Hg2CdSe2S [Cm]; the study of doping limits (r2SCAN+rVV10, against HSE06's band edges); E_pin(p-type) − E_VBM 0.07 eV; n-type pinning energy below the CBM -0.81 eV
Mn6N5 [C2/m]; DFT (r2SCAN); average volume per atom 9.8 A^3/atom